According to GFN1-xTB (tight binding), trigonal C₆GeHfSi₄ (P3m1) (1/1 superlattice) has a volume per atom of 12.2 Å³/atom.
According to EAM (force field), PtNi2Cu (P3m1) has a volume per atom of 11.9 Å³/atom.
According to SCAN, a two-dimensional structure of GaInS₂ (parallel bilayer, S-on-Ga stacking) (remark: doubtful) has a CBM depth below vacuum of 4.16 eV.
According to DFT (PBE), MgGeP2 (I-42d) has an electron effective mass of 0.15 m₀.
At the DFT (PBEsol) level, orthorhombic HfSi₂Ti (Cmmm) shows a volume per atom of 15.7 Å³/atom.
According to SCAN, K2SeBr3Cl3 (R3m) (1 + 1 superlattice) (remark: doubtful) has an electron effective mass of 0.45 m₀.
According to DFT (PBE), hexagonal PbS₂Ta (P6₃/mmc) (remark: doubtful) has a density of states N(E) averaged over approximately EF ± 0.4 eV of 0.303 states/eV per atom.
According to DFT-LDA, a sheet of WSe2 (two layers, turned 180°, Se over Se) has a CBM depth below vacuum of 3.92 eV.